DFT results

α-cristobalite SiO$_{2}$(101) surface with 4.9 single silanol groups per nm², band of the O-H stretch of OH bonded to Hf and Si (one mode per cell) at the reacting site before the step Hf-O-H* + Ti(OMe)4 → Hf-O-Ti(OMe)3* + MeOH (earlier: HfCl4 binds at O-H and loses Cl as HCl, then H2O replaces the grafted group's Cl with OH, releasing HCl (three times)), 1.6 nm² cell by r2SCAN+rVV10 (remark: such values missed their lab check in r2SCAN+rVV10) -> harmonic frequency ω 3693 cm⁻¹, anharmonic vibrational frequency in the Morse approximation 3501 cm⁻¹, harmonic frequency with H replaced by D 2688 cm⁻¹